Computed values

- GeSi3 in R3m: DFT-PBE lattice parameter along the a axis 3.919 angstrom, c 19.20 angstrom, volumetric mass density 3.061 g cm⁻³, ⟨d_NN⟩ 2.384 angstrom, min. Ge–1NN distance 2.411 angstrom, maximum first-shell Ge–neighbour separation r_max 2.432 angstrom
- half-Heusler ScAuSn in F-43m, -1.5% uniaxial strain along [001]: GW (G0W0 from PBE) (remark: doubtful: the gap is so narrow that the bands may be crossed or inverted) calculated energy band gap 0.05 eV
- Ga3AlO6 in Cm, biaxially strained by +0.5% in the (100) plane: DFT-PBE electron effective mass m* 0.26 mₑ
- ScAl2InO6 in R3: MACE-MPA-0 (machine-learned potential) lowest optical phonon frequency at Γ (imaginary shown as negative) 166.3 1/cm